{"compound": "a C dangling bond (backed by three C, a C on a Si site of the top layer) with P in place of the C near the interface of SiO2 on the polar faces of 4H-SiC (model 4)", "system": "1.1 Å into the 4H-SiC from interface 1, the Si face, (0001), of 4H-SiC against SiO2", "method": "TASK", "remark": "one site in one model; the same calculation in HSE06 missed its lab check", "transition level above valence band of 4H-SiC (+1/0) [eV]": 0.37}